First-principles data

Q: What does r2SCAN meta-GGA give for Na interstitial migration in cubic trimolybdenum silicide (Mo3Si) in #223?
A: The QTAIM (Bader) net atomic charge of Na at the saddle point is 0.65 e, the local magnetic moment on Na in the transition state is 0 μB, the saddle-point relaxation volume is 21.1 Å³, the minimum Na-Si distance at the transition state is 2.16 Å and the minimum Na-Mo distance at the transition state is 2.16 Å.